HSE06 on r²SCAN geometries predicts that In interstitial in a-La$_{2}$O$_{3}$ (averaged over the lowest-energy site in each cell) (remark: not checked against measurements; a learned potential made the glass; this method may prefer other sites) has a (+3/+1) level relative to the valence band maximum of 2.30 eV. r²SCAN with HSE06 band edges gives Mo incorporated on the Ga sublattice (Mo$_{\mathrm{Ga}}$) in Ga$_{7}$AlAs$_{8}$ (F-43m, no. 216) (ordered-alloy cell, site 4a, As coordination number 4, mean interatomic distance to these As atoms 2.46 Å) (remark: spin-orbit coupling matters here, and is left out; less sure for a partly filled d or f shell; a charge may not be stable) a (+1/0) level relative to the valence band maximum of 1.02 eV, a (+1/0) level's depth below the conduction band minimum of 0.47 eV, a (0/-1) level relative to the valence band maximum of 1.11 eV and a (0/-1) level's depth below the conduction band minimum of 0.38 eV. r²SCAN+rVV10 + spin-orbit coupling predicts that Cl on Se's site in free-standing monolayer InSe (remark: such values missed their lab check) has a (+1/-1) level relative to the valence band maximum of 1.66 eV, a (+1/-1) level's depth below the conduction band minimum of 0.39 eV and a vacuum-aligned ε(+1/-1) of -4.58 eV. r2SCAN meta-GGA predicts that a Zn vacancy (V$_{\mathrm{Zn}}$) in zinc-blende ZnSe (M$_{tot}$ = 1 μ_B at q = -1, M$_{tot}$ = 0 μ_B at q = -2) (remark: this method missed its lab check) has a (-1/-2) level relative to the valence band maximum of 0.46 eV and a (-1/-2) level's depth below the conduction band minimum of 1.41 eV. G₀W₀@r²SCAN + r²SCAN relaxation energies predicts that Hf on Al's site in Ga3AlP4 (P-43m) (an ordered alloy) (remark: spin-orbit coupling matters here, and is left out; less sure for a partly filled d or f shell; not converged with the cell's size; not checked against measurements) has a (+1/0) level relative to the valence band maximum of 1.89 eV. HSE06 hybrid DFT gives Ir incorporated on the In sublattice (Ir$_{\mathrm{In}}$) in InAl$_{3}$P$_{4}$ (P-43m, no. 215) (chemically ordered alloy) (remark: spin-orbit coupling matters here, and is left out; less sure for a partly filled d or f shell; the host's gap may be too narrow) a (+2/+1) level relative to the valence band maximum of 0.31 eV, a (+2/+1) level's depth below the conduction band minimum of 2.09 eV, a (+1/0) level relative to the valence band maximum of 0.95 eV, a (+1/0) level's depth below the conduction band minimum of 1.45 eV, a (0/-1) level relative to the valence band maximum of 1.40 eV and a (0/-1) level's depth below the conduction band minimum of 1.01 eV. r²SCAN with HSE06 band edges predicts that Sr incorporated on the Be sublattice (Sr$_{\mathrm{Be}}$) in wurtzite BeO (P6$_{3}$mc, no. 186) (remark: the carriers may be the host's own; the host's gap may be too narrow; the carriers probably lie mostly on the host's atoms) has a (0/-2) level relative to the valence band maximum of 9.05 eV and a (0/-2) level's depth below the conduction band minimum of 0.51 eV. HSE06 hybrid DFT predicts that O incorporated on the Sb sublattice (O$_{\mathrm{Sb}}$) in Al$_{2}$SbAs (P-4m2, no. 115) (chemically ordered alloy) (remark: spin-orbit coupling matters here, and is left out; this method missed its lab check) has a (+1/-1) level relative to the valence band maximum of 0.54 eV and a (+1/-1) level's depth below the conduction band minimum of 0.80 eV.